Calculated properties

Compound & Case & Method & Remark & Mean polar displacement of Ti along a [Å] & Mean polar displacement of Ti along b [Å] & Mean polar displacement of Ti along c [Å] \\
\hline
perovskite CdTiO3 & stress-free, space group Pna21, pseudocubic axes a ≤ b ≤ c & LDA & not checked against measurements & 0.000 & 0.000 & 0.067 \\
rutile-type TiO2 with 2 Al on the Ti sublattice and 2 Cl on the O sublattice per 8-formula-unit cell & stress-free Cm structure, most stable atomic arrangement found, ideal rutile cell setting (a ≤ b) & r2SCAN+rVV10 & not checked against measurements; undoped rutile TiO2 comes out much too soft; includes local shifts around the defects & 0.073 & 0.073 & 0.049 \\
CaTiO3 (perovskite, 8 f.u. cell, 2 Zr in place of Ti) & single stress-free SQS cell, P1, axes a_pc ≤ b_pc ≤ c_pc & PBEsol & not checked against measurements; functionals give different space groups; includes local shifts around the defects & 0.016 & 0.000 & 0.010 \\
Ruddlesden-Popper Sr4Ti3O10 & (001) film at +2% biaxial strain, space group Aea2, the ideal Ruddlesden-Popper cell's axes a ≤ b & PBEsol & not checked against measurements & 0.095 & 0.095 & 0.000 \\